Computed values

Q: What does HSE06 hybrid DFT give for interstitial H in SrTiSiO5 (C2/c) (remark: further charges may be stable)?
A: The trap level E$_{t}$ − E$_{v}$ (+/0) is 3.95 eV and the trap depth E$_{c}$ − E$_{t}$ (+/0) is 0.57 eV.